Calculations on a neutral C-on-S antisite in Nb4SnC2S in P-6m2 (32-atom cell) with r2SCAN yield a mean outward shift of the defect site's first shell of neighbours of -0.182 Å and a largest shift of a host atom of 0.183 Å. Calculations on an isolated sheet of monoclinic HfZrTi2Se8 in C2/m (2 layers) with rVV10 yield a density of states within about 0.2 eV of the Fermi level of 0.164 states/eV per atom. With MS-B86bl, we obtain for monoclinic Ti5V3C2N2 in Cm a density of states within about 0.4 eV of the Fermi level of 0.555 states/eV per atom. Calculations on a neutral vacant selenium site (Va_Se) in rhombohedral Sc2BiSe in R3m (28-atom cell) with LAK yield a density of states within about 0.4 eV of the Fermi level of 0.606 states/eV per atom. Calculations on cubic MoAl12 in Im-3 with LDA yield a density of states within about 0.4 eV of the Fermi level of 0.325 states/eV per atom. With HSE06, we obtain for the (001) orthorhombic Pd6NiAl2 surface in Fmmm (12.0 Å film) a work function of 4.81 eV. With HSE06, we obtain for a manganese-on-rhenium substitution (Mn_Re) (7-fold site) in monoclinic ReI3 in P21/m (1 in 6) (remark: doubtful: the step to a band edge, which was taken from another method's bands, may not hold here) a calculated widest gap near the Fermi level of 0.390 eV and a calculated gap between filled and empty levels of 0.390 eV. Calculations on the (101) tetragonal Mg2Au2Ag surface in P4/mbm (11.9 Å film) with SevenNet-0 (machine-learned potential) yield a surface energy of 0.73 J/m2. With r2SCAN, we obtain for Se substituting for S (site 2 of 2) in CdHgS2 in Pna21 (1 in 16) a lattice constant a of 7.258 Å, a lattice constant b of 8.370 Å, a lattice constant c of 6.828 Å, a mean distance from the doped site to its 4 nearest neighbours of 2.650 Å and a change in volume per atom of 0.809 %. With HSE06, we obtain for a neutral Cl vacancy in Cs4Cl3Br in Pm-3m (32-atom cell) a calculated widest gap near the Fermi level of 4.573 eV, a calculated gap between filled and empty levels of 0.459 eV, a net spin moment of the cell of 1 μB and a largest spin moment on one atom of 0.010 μB. With r2SCAN, we obtain for orthorhombic Mn6Fe4CoGe in Amm2 a density of states within about 0.4 eV of the Fermi level of 0.735 states/eV per atom, a spin polarisation near the Fermi level of 63.89 % and a largest spin moment on one atom of 2.762 μB. Calculations on the (001) orthorhombic LaRhSn2 surface in Cmcm (6.9 Å film) with rev-vdW-DF2 yield a density of states within about 0.2 eV of the Fermi level of 0.761 states/eV per atom. Calculations on a neutral vacant zinc site (Va_Zn) in trigonal SrZn2F6 in P-31m (27-atom cell, from the pure elements) with r²SCAN+D4 yield a formation energy of 8.81 eV. With r2SCAN, we obtain for tetragonal SrPbBaBN3 in I4/mmm an onset of strong absorption (10 per μm) of 1.773 eV, a reflectance at 589 nm of 32.82 %, a refractive index at 589 nm of 3.055, an extinction coefficient at 589 nm of 1.321, a refractive index at 193 nm of 1.745 and an extinction coefficient at 193 nm of 1.051. With HSE06+BSE, we obtain for tetragonal La2VAsO8 in I-4m2 (remark: doubtful) a binding energy of the lowest direct exciton of 1.647 eV and an energy of the lowest bright exciton of 4.019 eV. Calculations on the (10-10) hexagonal CrIr5 surface in P-62m (8.1 Å film) with HSE06 yield a magnetic moment of 0.51 μB/atom.